Simulation summary

compound, space group, case, functional, remark, result, measured
MgF2 (magnesium fluoride), "Pa-3, cubic", "(001) surface, 4.9 Å film", r²SCAN, -, surface energy γ 0.9 J m-2, -
GeSn, "F-43m, cubic", "(110) surface, 6.6 Å film, hydrogen-capped", GGA-PBE, -, conduction band minimum below the vacuum level 3.8 eV, -
As2Se3 (arsenic triselenide), -, two-dimensional crystal, HSE, -, calculated largest gap near EF 1.160 eV; calculated gap between the highest occupied and lowest unoccupied levels 1.160 eV, -
L10 CoNi, P4/mmm, "(110) surface, 10.3 Å film", MEAM (force field), -, surface energy γ 2.0 J m-2, -
AsIn2P, "Cm, monoclinic", -, GGA-PBEsol, -, formation energy per atom -0.2 eV per atom, -
Al2Ga4N5P, "C2, monoclinic", -, GGA-PBEsol, doubtful, direction-averaged hole mass mh (harmonic mean) 0.390 m_e, -
AlN2W, "P3m1, trigonal", "(11-20) surface, 6.0 Å film", GGA-PBE, -, surface energy γ 1.3 J m-2, -
CoGeNiSi, "Pmn21, orthorhombic", "(010) surface, 5.3 Å film", PET-OMat-S (machine-learned potential), -, surface energy γ 1.8 J m-2, -
shandite-type In2Ni3S2, -, "Al_In (6-fold site), 1 in 8", GGA-PBE, -, unit-cell edge length a 5.426 angstrom; length of lattice vector c 13.47 angstrom; mean dopant-site bond length (CN = 6) 2.615 angstrom; atomic volume change ΔΩ/Ω0 -1.712 %, -
Pd4S, P-421c, -, GGA-PBEsol, -, cell volume per atom 14 Å³ per atom, -
MoS2Se2W, "Cm, monoclinic", "two-dimensional crystal, 1 layer", r2SCAN+D3(BJ), -, CBM effective mass 0.42 m_e, -
Pt10PbSnSi2, Pmmm, "neutral Pt vacancy (site 4 of 4), 28-atom cell", GGA-PBEsol, -, maximum atomic displacement in the host lattice 0.164 angstrom, -
Au2Cu5, "C2/m, monoclinic", "(100) surface, 8.7 Å film", GGA-PBEsol, -, density of states within about 0.2 eV of the Fermi energy 0.297 states/eV per atom, -
C6Si5Sn, "P3m1, trigonal", "V_Sn×, 48-atom cell, from the pure elements", MACE-MPA-0+D3(BJ) (machine-learned potential), -, defect formation enthalpy ΔHf 2.6 eV, -
Li4TaBiNb2O12, R3, -, SevenNet-0 (machine-learned potential), -, formation energy per atom -2.2 eV per atom, -
AlV2Re, Fm-3m, -, GGA-PBEsol, -, cell volume per atom 14 Å³ per atom, -
Ni4GeSi, Pmn21, -, DFT-LDA, -, density of states within about 0.4 eV of the Fermi energy 0.428 states/eV per atom, -
Ag3AuMg4, "Im-3m, cubic", "Mg_Ag×, 64-atom cell, from the pure elements", r²SCAN, -, defect formation enthalpy ΔHf 0.4 eV, -
Ti5Sn3, P63/mcm, "neutral Ti vacancy (15-fold site), 32-atom cell", GGA-PBEsol, -, density of states within about 0.4 eV of the Fermi energy 0.922 states/eV per atom, -
GeSi, "P3m1, trigonal", -, HSE, -, calculated E_gap 1.1 eV, "Si0.5Ge0.5 (alloy, amorphous): optical gap 1.43 eV (film, hydrogenated a-Si,Ge:H, about 50 at.% Ge, magnetron sputtered, Tauc plot)"
In2N5Sc3, "Immm, orthorhombic", "(010) surface, 4.5 Å film", r²SCAN, -, surface energy γ 1.1 J m-2, -
Sn2SeS3, -, "neutral Se vacancy in a sheet, 36-atom cell, from the pure elements", PET-OMat-S (machine-learned potential), doubtful: the cell's symmetry or starting geometry may have kept it from a lower structure, defect formation enthalpy ΔHf 1.8 eV, -
Ge3Si, R3m, "(11-20) surface, 4.0 Å film, hydrogen-capped", GGA-PBEsol, -, conduction band minimum below the vacuum level 2.9 eV, -
B2V3, "P4/mbm, tetragonal", "(100) surface, 11.4 Å film", GGA-PBEsol, -, work function Φ 4.2 eV, -